Calculated properties

formula & symmetry & theory & remark & enthalpy of formation [eV per atom] \\
\hline
ordered In$_{0.25}$Al$_{0.75}$Sb$_{0.75}$As$_{0.25}$ & R3m & SCAN & doubtful: it includes the strain energy of another functional's geometry & -0.24 \\
BaCaPdGa & R3m & TM & doubtful: it includes the strain energy of another functional's geometry & -0.44 \\
YInS$_{2}$ & R$\bar{3}$m & HSE06 & - & -1.58 \\
Nb8AlGaGe2 & P422 & r²SCAN & - & -0.38 \\
ZrAg$_{2}$In & P2/m & PBEsol & - & -0.12 \\
CaSnO$_{2}$ & Pmmn & r²SCAN & - & -2.21 \\
Sn4S7Se & Cm & HSE06+D3(BJ) & - & -0.60 \\
KMgSbCl$_{6}$ & P312 & r²SCAN & - & -1.68 \\
TaV$_{3}$ & Fm$\bar{3}$m & HSE06 & - & 0.07 \\
AgCdSeF & P4/nmm & SevenNet-0 (machine-learned potential) & - & -0.88 \\
AgSn & P2$_{1}$/m & LDA & - & 0.03 \\
K$_{2}$TiRuO$_{6}$ & Fm$\bar{3}$m & WC & - & -1.89 \\
LaNbGe & P4/nmm & PET-OMat-S (machine-learned potential) & - & -0.56 \\
Rh$_{7}$In & Fm$\bar{3}$m & r²SCAN & - & -0.10 \\
InAsS$_{4}$ & I$\bar{4}$ & r²SCAN & - & -0.33 \\
KCdSbBr$_{3}$Cl$_{3}$ & P1 & PBEsol & - & -1.17 \\